First-principles data

W3Mo2S7Se3 (Cm), nanosheet, thickness 1 layer; rVV10 (remark: doubtful); ionization energy: 5.50 eV
LiAgC2 (P-6m2), (11-20) surface, 3.8 Å film; r²SCAN; electron affinity: 3.48 eV
Na2ZnPH (100) (P2_1/m), thickness t = 6.0 Å; HSE; calculated smallest direct gap: 1.442 eV
thiospinel Sc2MnS4, V_{Sc}^0, 28-atom cell, μi = μi(pure element); GGA-PBEsol (remark: not the ground state); defect formation energy: 7.12 eV
K2ZnSi2O6 (C2221); HSE; calculated widest gap near the Fermi level: 5.820 eV; calculated gap between filled and empty levels: 5.820 eV
Hf4TiN5 (I4/m); MS1 (remark: doubtful: it includes the strain energy of another functional's geometry); energy of formation: -1.74 eV/atom
K3ScH6 (C2/m); r2SCAN+rVV10; mean electron mass: 0.85 m_e
ZrVRh6 (P4/mmm), Mo_{V}, substituted fraction x = 1/4; r²SCAN; substitution energy: 0.49 eV
Ag6Al (R-3); PET-OMat-S (machine-learned potential); energy of formation: -0.05 eV/atom
InGaAl3P5 (Cm), V_{P}^0 (site 3 of 5), 30-atom cell, μi = μi(pure element); GGA-PBEsol; defect formation energy: 4.12 eV
Zr2Ti3RuN6 (C2/m), C_{N} (site 1 of 2), 4.17% C doping; r²SCAN; lattice constant a: 5.344 Å; lattice constant b: 9.267 Å; lattice constant c: 5.384 Å; change in volume per atom: 0.261 %
Cs2Ni3S4 (P6_3/mmc), Br_{S} (site 1 of 2), substituted fraction x = 1/16; MS0; calculated widest gap near the Fermi level: 0.411 eV; calculated gap between filled and empty levels: 0.000 eV